Computed values

| Crystal | System | Functional | Remark | Result |
|---|---|---|---|---|
| isolated slab with 6 metal-atom layers built from bulk ferroelectric Pca21 Hf₀.₅Zr₀.₅O₂ in the (010) orientation | polar axis c, Hf and Zr in alternate planes, in-plane lattice relaxed, with areas as cut, bare | HSE06 on r²SCAN+rVV10 geometries | not checked against measurements; the k-mesh can miss a band edge | average ionization potential of the two surfaces 8.17 eV; E_vac − E_CBM averaged over both faces 2.95 eV; calculated VBM–CBM gap (counting any surface states) 5.23 eV |
| a free-standing (-111) film of 3 cation layers cut from monoclinic (P21/c) HfO2 | in-plane lattice relaxed, with areas as cut, bare | HSE06 on r²SCAN+rVV10 geometries | not checked against measurements; the k-mesh can miss a band edge | average ionization potential of the two surfaces 7.61 eV; E_vac − E_CBM averaged over both faces 2.13 eV; calculated VBM–CBM gap (counting any surface states) 5.48 eV |
| a free-standing (100) film of 6 cation layers cut from monoclinic (P21/c) ZrO2 | at +1.5% biaxial strain, bare | HSE06 on r²SCAN+rVV10 geometries | this method missed its lab check; the k-mesh can miss a band edge | bulk-referenced ionization potential (average of the two surfaces) 8.58 eV |